At the scalar-relativistic Hartree-Fock level, the Li + K system (two neutral atoms in free space) (lowest electronic state found, relative to the separated-atom limit) (remark: not checked against measurements) shows an interatomic potential at 0.25 Å of 957.0 eV, an interatomic potential at 0.3 Å of 660.4 eV, an interatomic potential at 0.35 Å of 466.6 eV, an interatomic potential at 0.4 Å of 337.5 eV, an interatomic potential at 0.45 Å of 250.4 eV and an interatomic potential at 0.5 Å of 190.7 eV.
At the r2SCAN meta-GGA level, interstitial B at the coincidence interface of tetragonal MoSi2(110) with Si-terminated 3C-SiC(111) (most stable interstitial site, one solute atom per 0.71 nm², matched at 4:9 surface cells, rotated by 0.1°, SiC strained by -2% and -2.3%) (remark: not checked against measurements; an idealized interface, with no sites tried inside the SiC) shows a segregation energy referenced to an interstitial site in bulk MoSi2 (negative values favor segregation) of -1.87 eV.
According to DFT (PBEsol), an individual copper adatom on a two-monolayer pseudomorphic aluminum film on Ru(0001) (remark: the same calculation in r2SCAN+rVV10 missed its lab check on metal adatoms; the adatom is metastable, as it's lower once it enters or rearranges the surface; the added element's arrangement is assumed) has an adsorption energy relative to the free atom (negative = bound) of -2.765 eV.
At the r2SCAN+rVV10 level, aminated monoclinic HfO2(001), with 3.8 bridging NH2 and 3.8 bridging OH per nm², after replacing 2.8 NH2 per nm² by Cl (periodic surface cell, 1.05 nm² in area) (remark: a rebuilt layer, which a real surface needn't reach; the starting surface has a lower form) shows a broken back-bond count per simulation cell of 3.
At the HSE06 on r2SCAN geometries level, an In atom (bonded to 5 O at 2.06 to 2.30 Å) in amorphous InGaZnO4 of low density (4.75 g/cm³) (defect-free, quenched sample 6) (remark: such values missed their lab check, which had only other elements; a learned potential made the glass) shows a ¹¹⁵In C_Q of -159 MHz.
According to HSE06-D3//r2SCAN+rVV10, PhSH adsorbed on Si(100)-(2×1), with one H on each dimer atom (coverage 0.85 per nm², intact) (remark: not checked against measurements) has an electronic adsorption energy ΔE_ads, exothermic negative of -0.54 eV.
According to r2SCAN meta-GGA, interstitial O in amorphous In-Ga-Zn oxide (In:Ga:Zn = 5:1:6) (at a site where it rests at charge 0 as a peroxide ion, with O bonded to Zn at 2.04 Å, In at 2.22 Å, and O bonded to In at 2.36 Å, In at 2.44 Å, In at 2.47 Å, Fermi level at the conduction band minimum, against ½O2) (remark: a learned potential made the glass; not checked against measurements, and a related check on crystals missed; one site in one model) has a defect formation energy, q = 0 of 0.54 eV.
At the r2SCAN meta-GGA level, V_O + H near the interface of a-SiO2 on a-InGaZnO4 (model 2) (in the amorphous InGaZnO4, 2.3 Å away from interface 1) (remark: one site in one model; shallow levels aren't counted; the passivant doesn't stay bonded at the defect; a nearby site is lower; a lower state of another sort isn't counted; includes a wider rearrangement of the stack) shows a q for E_VBM ≤ EF ≤ E_CBM in a-InGaZnO4 of 3 e.
According to r2SCAN molecular dynamics, the recoil ejection of GeH2 from the surface of Si0.5Ge0.5(100)-(2×1), with one H on each dimer atom, then modified (added HCl: 3.3 per nm²) (kick along the outward normal to the group GeH2 as a whole, which has 2 Ge-Ge bonds to the surface and whose Ge lies 3.37 Å below the highest atom, 1.22 nm² cell at 0 K, one trajectory after a recoil of 5.147 eV) has a vertical displacement of GeH2 at 16.19 fs of 0.57 Å, a vertical displacement of GeH2 at 31.59 fs of 1.03 Å, a vertical displacement of GeH2 at 53.43 fs of 1.51 Å, a vertical displacement of GeH2 at 92.95 fs of 2.02 Å, a vertical displacement of GeH2 at 147.29 fs of 2.51 Å and a vertical displacement of GeH2 at 197.07 fs of 3 Å.
At the ωB97X-D3(BJ) level, gas-phase silyl group transfer between PtCl2(CO)2 and SiH4 producing Pt(SiH3)Cl(CO)2 and HCl shows a reaction entropy change ΔS at 298 K and a pressure of 1 bar of 15.0 J/(mol K) and a change in zero-point energy on reaction of -2.5 kJ/mol.
According to r2SCAN with a full core hole, an O atom (of a hydroxyl; neighbours Ga at 1.86 Å (which has 4 O), In at 2.14 Å (5 O); H at 1.038 Å; 1.04 Å from the defect) at interstitial H (charge +1; as a hydroxyl; nearest metals Ga at 2.4 Å, In at 2.7 Å, Ga at 2.8 Å, In at 2.9 Å and In at 3.1 Å) in a-In-Ga-O (cation ratio In:Ga = 1:1) (broadening = 1 eV, energy calibrated to expt. ZnO peak) (remark: not checked against measurements; a learned potential made the glass; includes a lasting rearrangement of the glass) has an O K-edge XAS peak cross-section (1st of 4 peaks) of 0.65 Mb, an O K-edge XANES peak height (absolute cross section, 2nd of 4 peaks) of 0.86 Mb, a maximum cross-section of the 3rd of 4 peaks in the O K-edge absorption spectrum of 1.51 Mb and an O K-edge XAS intensity at the top of peak 4 of 4 (as a cross section) of 0.57 Mb.
According to HSE06 at r2SCAN's lattice, Ca on Zr's site next to interstitial H in monoclinic ZrO2 (P21/c) (charge -1, C1 symmetry) has a H-O bond distance at the defect site of 0.983 Å and a H···A distance (A = nearest acceptor faced by the defect H, here O) of 1.787 Å.